Simulation summary

Formula	Symmetry	Case	Method	Remark	Result
nitrided SiO2 on the polar faces of 4H-SiC	-	Si atom (bonded to 1 H at 1.80 Å and 3 C at 1.81 Å; bonded to the added H; 3.8 Å into the 4H-SiC from the interface at the Si face (0001) of 4H-SiC) at interstitial H (charge +1; 2.0 Å into the 4H-SiC from the interface at the Si face (0001) of 4H-SiC) in a stack	HSE06 ΔSCF	atoms' shifts narrowly missed their lab check; one small model of the interface; the frozen core made Si's shifts 12% too large in test molecules	core-level Si 2p binding-energy shift (relative to the mean line inside the 4H-SiC without the defect) 1.35 eV
first transition state in the aqueous cleavage of the Si-N bond of SiF2-NH in the ring SiF2NH(SiH2NH) (a cluster model of silicon nitride) by HF2⁻	-	3 further explicit waters, etchant at 1 mol/L, associative path; at this point: Si-F forms	ωB97M-V/SMD//B3LYP-D4	-	Si-N Wiberg bond order (bond to the leaving group) 0.76; intrinsic atomic orbital charge on the central Si 1.92 e; intrinsic atomic orbital charge on the leaving N -1.22 e; Si-F Wiberg bond order (forming bond) 0.11
TiB2	P6/mmm	N diffusing interstitially	r2SCAN+rVV10 on rescaled r2SCAN geometries	not checked against measurements; one hop wasn't confirmed by a DFT saddle, so a barrier may be higher; reaching this path from the most stable site may cost more	migration barrier for diffusion within the (001) plane (without zero-point energy) 0.36 eV; migration barrier for diffusion within the (001) plane (with zero-point energy from r2SCAN) 0.33 eV
anatase TiO2 with 1 In for Ti and 1 interstitial Li in 16 formula units	-	lowest arrangement found, stress-free, space group P1, the ideal anatase cell's axes a ≤ b	GGA-PBEsol	not checked against measurements; functionals give different space groups; includes local shifts around the defects	mean polar displacement of Ti along a 0.008 Å; mean polar displacement of Ti along b 0.006 Å; mean polar displacement of Ti along c 0.001 Å
rutile (TiO2)	-	Zn on the Ti site, overall spin moment 1 μB when the defect charge is -1, 0 μB when it is -2	HSE06 + one-dimensional multiphonon theory	one charge is never the lowest (negative U); depends on the cell's size; other routes probably dominate; such values missed their lab check badly, and real capture can be far faster	direct multiphonon capture cross-section at 300 K (electron capture at charge -1) 6e-24 cm²; direct multiphonon capture cross-section at 450 K (electron capture at charge -1) 4.9e-23 cm²; direct multiphonon capture coefficient at 300 K (electron capture at charge -1) 7.4e-17 cm³/s; activation energy of the capture cross-section near 300 K (electron capture at charge -1) 0.12 eV
MgO	-	B on the Mg site, charge +1, C3v symmetry, local vibrational mode: the 2nd highest of 3, mostly of atoms other than the defect's B	RPBE at r2SCAN's lattice	its lab check passed, but had no case like this	harmonic wavenumber 835 cm-1
amorphous In-Ga-Zn-O (In:Ga:Zn = 1:4:1)	-	O atom (bonded to 2 Ga and 1 Zn; 2.54 Å from the defect) at an O vacancy holding one H (charge +1; as H on metal; the missing O was bonded to 3 Ga and 1 Zn; nearest metals Ga at 1.8 Å, Ga at 2.0 Å, Ga at 2.4 Å, Zn at 2.6 Å and Ga at 3.6 Å)	LAK on r2SCAN geometries	such values missed their lab check; a learned potential made the glass	quadrupole coupling C_Q of ¹⁷O 5.74 MHz
gaseous GeHCl2	-	name: dichlorogermyl radical	binary-encounter-Bethe (BEB) theory on G0W0 levels//ωB97X-D3(BJ)	not checked against measurements	electron-impact ionization rate coefficient (Maxwellian electrons, kT = 2 eV) 2.6e-16 m³/s; electron-impact ionization rate coefficient (Maxwellian electrons, kT = 3 eV) 2.3e-15 m³/s; electron-impact ionization rate coefficient (Maxwellian electrons, kT = 5 eV) 1.6e-14 m³/s; electron-impact ionization rate coefficient (Maxwellian electrons, kT = 10 eV) 8e-14 m³/s